First-principles data

1. Y3AuZn2 [P-3m1]: r2SCAN+SOC density of states within about 0.2 eV of the Fermi level 0.617 states/eV per atom
2. Mo₂Ni₁₁PdZn₂ [#139]: PET-OMat-S (machine-learned potential) bulk modulus 192 GPa